Computed values

a free-standing (101) film of 6 cation layers cut from tetragonal (P42/nmc) Hf0.5Zr0.5O2, indexed on a 3.6 × 3.6 × 5.2 Å cell, Hf and Zr in alternate planes, with 2 H2O taken up on each face, doped with 1 Ti for Hf per 45 Å² cell, dopants in the second cation layer at the face with the higher vacuum level before doping; LDA on r²SCAN+rVV10 geometries (remark: not checked against measurements); dopant solution energy (rutile TiO₂ consumed, monoclinic HfO₂ formed) 0.022 eV per Ti